Computed values

crystal & theory & remark & result \\
\hline
crystalline TlZr electrode on Al2O3 & r2SCAN meta-GGA & a learned potential made the glass & vacuum WF of the gate electrode with the dielectric removed 3.575 eV; unrelaxed interfacial separation energy per unit area 2.538 J/m2 \\
crystalline Ta3MoC4 on amorphous ZrO2 with 7 O/nm² between them & r2SCAN meta-GGA & a learned potential made the glass & vacuum WF of the gate electrode with the dielectric removed 5.550 eV \\
crystalline Pd on amorphous ZrO2 with 4.5 O/nm² between them & r2SCAN meta-GGA & a learned potential made the glass & vacuum WF of the gate electrode with the dielectric removed 6.256 eV; unrelaxed interfacial separation energy per unit area 1.942 J/m2 \\
crystalline Mo3Ag electrode on HfO2, interfacial oxygen 7 nm⁻² & r2SCAN meta-GGA & a learned potential made the glass & vacuum WF of the gate electrode with the dielectric removed 5.066 eV; unrelaxed interfacial separation energy per unit area 2.472 J/m2 \\